Simulation summary

Crystal, System, Method, Remark, "Relaxed depth of the remaining Cl relative to the host's highest atom, positive below [Å]", "N_broken, slab bonds still broken between remaining atoms after relaxing", "new-bond count of the slab between retained atoms, after relaxing"
"Si(100)-(2×1), with one F on each dimer atom", "one impact of a neutral 25 eV Cl atom, incident along the normal, on a line that passes 1.31 Å from Si 2.5 Å below the top and 0.63 Å from Si 3.9 Å below the top, slab at 0 K", r²SCAN molecular dynamics, "not checked against measurements; not converged with the k-mesh; one trajectory, not a mean", 2.7, 2, 2